Simulation summary

| Formula | System | Functional | Remark | Result |
|---|---|---|---|---|
| hcp Ru(0001) / 7 atomic planes of bcc Ta(110) / hcp Ru(0001) junction | bottom layer first, near-coincidence cell with 11, 9 and 11 surface unit cells, strain no more than 0.1%, twist angles between neighbouring crystals' close-packed directions θ_1 = 5°, θ_2 = 5° | PBEsol + Landauer transport | the same calculation in r2SCAN missed its lab check on sharp joins of pure metals; an idealized interface | specific resistance 1.25 fΩ m²; mean electron reflection probability 67.7 %; Landauer conductance per area 0.5426 ×10¹⁵ S/m² |
| trilayer of hcp Ru(0001), an Ta-terminated B1 TaN(111) film 15 atomic planes thick, and hcp Ru(0001), listed bottom to top | bottom layer first, near-coincidence cell with 4, 3 and 4 surface unit cells, strain no more than 0.3%, twist angles between neighbouring crystals' close-packed directions θ_1 = 30°, θ_2 = 30° | r2SCAN + Landauer transport | this method missed its lab check on sharp joins of pure metals; an idealized interface; a lower structure may exist | specific resistance 2.16 fΩ m²; mean electron reflection probability 78.2 %; Landauer conductance per area 0.3621 ×10¹⁵ S/m² |
| asymmetric 46.8° grain boundary (1 -12 8)/(14 -3 2) (Σ19) in fcc Cu | - | r2SCAN + Landauer transport | this method missed its lab check | specific resistance 0.123 fΩ m²; mean electron reflection probability (incident from the (1 -12 8) grain) 13.7 %; mean electron reflection probability (incident from the (14 -3 2) grain) 11.0 %; Landauer conductance per area 1.004 ×10¹⁵ S/m² |
| Σ79 (11 1 6)[11-2] symmetric tilt grain boundary in bcc Mo | - | r2SCAN + Landauer transport | this method missed its lab check | specific resistance 0.848 fΩ m²; mean electron reflection probability 50.5 %; Landauer conductance per area 0.5956 ×10¹⁵ S/m² |
| the hcp Ru(0001) / R-3m CaSi2(11-20) junction | listed from the bottom up, matched at 32:3 surface cells, strained by up to 1.1%, each crystal's close-packed rows turned from the last one's by 16° | r2SCAN + Landauer transport | this method missed its lab check on sharp joins of pure metals; an idealized interface; sensitive to the cell, as the crystal has few channels; a lower structure may exist | specific resistance 4.66 fΩ m²; mean electron reflection probability (incident from the lower Ru) 92.1 %; mean electron reflection probability (incident from the upper CaSi2) 30.4 %; Landauer conductance per area 0.1316 ×10¹⁵ S/m² |
| the fcc Ir(111) / 6 atomic planes of rock-salt TiN(001) / fcc Ir(111) junction | listed from the bottom up, matched at 16:11:16 surface cells, strained by up to 2.4%, each crystal's close-packed rows turned from the last one's by 4° then 4°, the two leads twinned | PBEsol + Landauer transport | the same calculation in r2SCAN missed its lab check on sharp joins of pure metals; an idealized interface | specific resistance 6.19 fΩ m²; mean electron reflection probability 92.3 %; Landauer conductance per area 0.1491 ×10¹⁵ S/m² |
| the Σ11 (113) twin boundary in B20 CoSi | - | PBEsol + Landauer transport | the same calculation in r2SCAN missed its lab check on pure metals' clean boundaries; sensitive to the cell, as the crystal has few channels; its magnetic state is unsure | specific resistance 33.2 fΩ m²; mean electron reflection probability 71.5 %; Landauer conductance per area 0.02150 ×10¹⁵ S/m² |
| the bcc W(110) / 4 atomic planes of Mo2N (fcc metal with ordered N in half of its octahedral holes)(001) / bcc W(110) junction | listed from the bottom up, matched at 8:3:8 surface cells, strained by up to 2.7%, each crystal's close-packed rows turned from the last one's by 8° then 8° | PBEsol+SOC + Landauer transport | the same calculation in r2SCAN missed its lab check on sharp joins of pure metals; an idealized interface; a layer is distorted or partly rebuilt | specific resistance 2.89 fΩ m²; mean electron reflection probability 69.3 %; Landauer conductance per area 0.2400 ×10¹⁵ S/m² |
| the Σ3 (44-5)/(-2-27)[1-10] asymmetric tilt grain boundary in fcc Rh | - | PBEsol + Landauer transport | the same calculation in r2SCAN missed its lab check | specific resistance 0.427 fΩ m²; mean electron reflection probability (incident from the (44-5) grain) 47.7 %; mean electron reflection probability (incident from the (-2-27) grain) 50.9 %; Landauer conductance per area 1.156 ×10¹⁵ S/m² |
| Σ59 (553)[1-10] symmetric tilt grain boundary in fluorite CoSi2 | - | PBEsol + Landauer transport | the same calculation in r2SCAN missed its lab check on pure metals' clean boundaries; a lower structure may exist | specific resistance 3.28 fΩ m²; mean electron reflection probability 73.0 %; Landauer conductance per area 0.2227 ×10¹⁵ S/m² |
| bcc W(110) / 4 atomic planes of hcp Ti(0001) / fcc Cu(111) junction | bottom layer first, near-coincidence cell with 10, 9 and 12 surface unit cells, strain no more than 2.2%, twist angles between neighbouring crystals' close-packed directions θ_1 = 0°, θ_2 = 29° | PBEsol + Landauer transport | the same calculation in r2SCAN missed its lab check on sharp joins of pure metals; an idealized interface | specific resistance 5.21 fΩ m²; mean electron reflection probability (incident from the lower W) 82.4 %; mean electron reflection probability (incident from the upper Cu) 85.5 %; Landauer conductance per area 0.1611 ×10¹⁵ S/m² |
| hcp Ru(0001)/FeB-type TiSi(010) interface | stacking from bottom to top, 15:3 coincidence cell, strain ≤ 1.6%, close-packed rows rotated by 8° from one crystal to the next | LAK + Landauer transport | the same calculation in r2SCAN missed its lab check on sharp joins of pure metals; an idealized interface | specific resistance 4.27 fΩ m²; mean electron reflection probability (incident from the lower Ru) 90.9 %; mean electron reflection probability (incident from the upper TiSi) 39.5 %; Landauer conductance per area 0.1526 ×10¹⁵ S/m² |
| Σ57 (445)[1-10] symmetric tilt grain boundary in CsCl-type IrAl | - | LAK + Landauer transport | the same calculation in r2SCAN missed its lab check on pure metals' clean boundaries; may not be converged | specific resistance 9.62 fΩ m²; mean electron reflection probability 73.1 %; Landauer conductance per area 0.07600 ×10¹⁵ S/m² |
| Σ43 (761)[-111] symmetric tilt grain boundary in bcc Nb | - | r2SCAN + Landauer transport | this method missed its lab check | specific resistance 0.466 fΩ m²; mean electron reflection probability 46.5 %; Landauer conductance per area 0.9999 ×10¹⁵ S/m² |
| rock-salt HfN(001) barrier layer of 4 atomic planes between fcc Rh(111) leads | lowest layer named first, shared in-plane supercell holding 5:3:5 surface cells, peak strain 1.9%, angle between close-packed rows across the lower interface 14°, across the upper 14°, metal on the two sides in twinned orientations | PBEsol + Landauer transport | the same calculation in r2SCAN missed its lab check on sharp joins of pure metals; an idealized interface | specific resistance 16.3 fΩ m²; mean electron reflection probability 97.3 %; Landauer conductance per area 0.05974 ×10¹⁵ S/m² |
| (101)[010] symmetric tilt grain boundary in C11b MoSi2 | - | PBEsol + Landauer transport | the same calculation in r2SCAN missed its lab check on pure metals' clean boundaries; sensitive to the cell, as the crystal has few channels | specific resistance 2.75 fΩ m²; mean electron reflection probability 27.7 %; Landauer conductance per area 0.1008 ×10¹⁵ S/m² |